First-principles data

Crystal  Space group  System  expt.  Functional  Result
Ca(OH)I  No. 12  -  -  HSE06  calculated band gap 4.94 eV
Cs2MgBr4  No. 227  -  -  r2SCAN  theoretical density 3.32 g/cm³; formation energy with respect to competing phases 95 meV atom⁻¹; E_coh per atom 3.04 eV/atom
α-LiSiON  -  -  -  r2SCAN  ΔHf -2.04 eV/atom
Hf2SbN2  No. 164  -  -  r2SCAN  magnetic moment 0.00 Bohr magnetons per atom
MgTe  F-43m  temperature: 300  -  Boltzmann equation in PET-MAD (on a structure that the potential relaxed and DFT didn't)  mean phonon thermal conductivity κph at 300 K from the Peierls-Boltzmann equation with a learned interatomic potential 17.00 W m⁻¹ K⁻¹; lattice contribution to the thermal conductivity at 300 K, maximum over all directions (Boltzmann transport, machine-learnt potential) 17.00 W m⁻¹ K⁻¹; phonon thermal conductivity κph in the direction where it is lowest, from the Boltzmann equation with an ML potential at 300 K 17 W m⁻¹ K⁻¹; κph anisotropy ratio (max/min, 300 K, MLFF + BTE) 1.00; average isotopically pure lattice thermal conductivity at 300 K (BTE, machine-learning potential) 17.90 W m⁻¹ K⁻¹; average phonon broadening relative to mode frequency at 300 K from the BTE with a machine-learning force field 0.9 %
ScMo2Zn5C2  No. 166  -  -  r2SCAN+rVV10  degree of current spin polarization (negative when minority-spin dominated) 0.0 %; square root of the Fermi-surface average of v_F² 6.12 10⁵ m/s; ħω_p (minimum over directions) 3.35 eV; ρλ product 12.5 10⁻¹⁶ Ω m²; minimum ρλ over the transport axes 10.3 10⁻¹⁶ Ω m²; resistivity × electron MFP, worst axis 21.6 10⁻¹⁶ Ω m²
K2Cd2Si2O7  P-31m  -  -  r2SCAN  V/N 13.0 Å^3/atom
TiWRe2  No. 225  -  -  phonons alone in r2SCAN, at 300 K  electron λ_mfp (300 K, r2SCAN) 25.1 nm
K2VF7  Pmmn  -  -  r2SCAN+rVV10  calculated Eg^dir 2.71 eV
Hg4TaCl6  No. 40  -  -  r2SCAN+rVV10  theoretical density 6.86 g/cm³; formation energy with respect to competing phases -17 meV atom⁻¹; E_coh per atom 2.80 eV/atom; electronic DOS g(EF) 0.07 per eV per atom
tungsten disulphide (WS2)  No. 157  -  WS2 (phase not stated): smallest direct gap 2.06 eV (77 K, A exciton transition energy, exciton binding not added)  HSE06  calculated Eg^dir 1.10 eV
1T-rhodium ditelluride  -  -  -  r2SCAN, from the optical spectrum  ħω_p (Drude) 4.98 eV
TmAg2AsS4  Cm  -  -  r2SCAN+rVV10  theoretical density 6.06 g/cm³
ZnAlSbTe  No. 160  -  -  at 0 K, r2SCAN  largest component of the clamped Pockels tensor 3.47 pm/V; largest n³r at constant strain 94.1 pm/V; clamped (n³r/ε)_max with ε along the field 8.44 pm/V
Li2SbAsTe4  No. 166  -  -  r2SCAN+rVV10  theoretical density 5.62 g/cm³; formation energy with respect to competing phases 45 meV atom⁻¹; E_coh per atom 2.83 eV/atom
Ba2MgTeO6  Fm-3m  -  -  G0W0@r2SCAN  minimum direct band gap Eg (G0W0 on r2SCAN) 4.74 eV; smallest vertical gap minus band gap by single-shot GW on r2SCAN orbitals 0.00 eV